First-principles data

Task: estimate the r2SCAN result for Ca2SiGeO6 in Pmc21.
Answer: bulk modulus 70 GPa

Q: What does MACE-MPA-0 (machine-learned potential) give for Cs₂RbIrCl₆ in Fm3̄m, no. 225?
A: The bulk modulus is 16 GPa.

Q: What does PBEsol give for Ti₂CrFe in Fm3̄m, no. 225?
A: The bulk modulus is 177 GPa.

Task: estimate the PET-OMAD-S (machine-learned potential) result for Ta3C2 in R-3c.
Answer: bulk modulus 272 GPa

Task: estimate the r2SCAN result for PdGa2 in Fm-3m.
Answer: bulk modulus 111 GPa

Task: estimate the PBEsol result for Ga₄Al₂N₃As₃ in P4̄m2, no. 115.
Answer: bulk modulus 108 GPa

Task: estimate the PBEsol result for Ti₃Al₃Si₂C₄ in P3̄m1, no. 164.
Answer: bulk modulus 162 GPa

Task: estimate the PBEsol result for AgZnVSO₃ in P1, no. 1.
Answer: bulk modulus 43 GPa